Simulation summary

- ZnCd7Se5Te3 (P3m1), Bi dopant on a Se site (BiSe) (site 3 of 5), substituted fraction x = 1/15: r²SCAN (remark: doubtful: the moment doesn't fit the electron count, so bands are partly filled on this k-mesh) net μ_spin per cell 0.503 μ_B, largest local spin magnetic moment μ_spin 0.127 μ_B
- tetragonal TiSrO3, Rh dopant on a Sr site (RhSr), substituted fraction x = 1/8: PBEsol net μ_spin per cell 3 μ_B, largest local spin magnetic moment μ_spin 2.094 μ_B
- calcium titanate-type Al2MgO4, C dopant on an O site (CO) (next to 3 Al), C doping level: 6.25%: r²SCAN+D3(BJ) net μ_spin per cell 2 μ_B, largest local spin magnetic moment μ_spin 1.049 μ_B
- InLiFr2Cl6 (Fm-3m), Zn dopant on an In site (ZnIn), substituted fraction x = 1/4: TASK net μ_spin per cell 0.995 μ_B, largest local spin magnetic moment μ_spin 0.107 μ_B
- AlSb (F-43m), Cu dopant on an Al site (CuAl), substituted fraction x = 1/27: PBEsol (remark: doubtful: the moment doesn't fit the electron count, so bands are partly filled on this k-mesh) net μ_spin per cell 0.742 μ_B, largest local spin magnetic moment μ_spin 0.089 μ_B
- LiHFeAsO5 (P-1), N dopant on an O site (NO) (site 4 of 5), substituted fraction x = 1/20: PBEsol (remark: not the ground state; doubtful: the cells may be in different spin or electronic states, so their differences needn't come from the stated change) net μ_spin per cell 17 μ_B
- 2H-CuYO2 (P6_3/mmc), Ta dopant on an Y site (TaY), substituted fraction x = 1/8: vdW-DF-cx (remark: doubtful) net μ_spin per cell 0.210 μ_B, largest local spin magnetic moment μ_spin 0.347 μ_B
- RhIr2Cr (I-4m2), neutral missing Ir atom (VIr) (site 1 of 2), 32-atom host supercell: LDA (remark: doubtful) net μ_spin per cell 7.789 μ_B
- rhombohedral Bi2Te3 (R-3m), Ta dopant on a Bi site (TaBi), substituted fraction x = 1/14: PBEsol (remark: doubtful: the moment doesn't fit the electron count, so bands are partly filled on this k-mesh) net μ_spin per cell 1.736 μ_B, largest local spin magnetic moment μ_spin 1.273 μ_B
- PtRb2H6 (Fm-3m), Sr dopant on a Rb site (SrRb), substituted fraction x = 1/16: DSH net μ_spin per cell 1 μ_B, largest local spin magnetic moment μ_spin 0.037 μ_B
- Sr3BeN2O (P4/mmm), Li substituting for Be, 1 in 4: PBEsol (remark: doubtful: the moment doesn't fit the electron count, so bands are partly filled on this k-mesh) net μ_spin per cell 0.555 μ_B, largest local spin magnetic moment μ_spin 0.111 μ_B
- rock-salt ScN (Fm-3m), Re dopant on a Sc site (ReSc), substituted fraction x = 1/16: r²SCAN net μ_spin per cell 2 μ_B
- Mg2Zn3Se2Te3 (Cm), In substituting for Zn (site 1 of 3), 1 in 9: r²SCAN (remark: doubtful: the moment doesn't fit the electron count, so bands are partly filled on this k-mesh) net μ_spin per cell 0.875 μ_B, largest local spin magnetic moment μ_spin 0.206 μ_B
- galena (PbS) (Fm-3m), Ta substituting for Pb, 1 in 16: r²SCAN (remark: doubtful: the moment doesn't fit the electron count, so bands are partly filled on this k-mesh) net μ_spin per cell 1.309 μ_B, largest local spin magnetic moment μ_spin 0.853 μ_B
- AlInCaF6 (P312), La dopant on a Ca site (LaCa), substituted fraction x = 1/6: PBEsol net μ_spin per cell 1 μ_B, largest local spin magnetic moment μ_spin 0.084 μ_B
- Bi2SmO4Br (P4/mmm), neutral missing Sm atom (VSm), 32-atom host supercell: HISS net μ_spin per cell 12.07 μ_B, largest local spin magnetic moment μ_spin 4.844 μ_B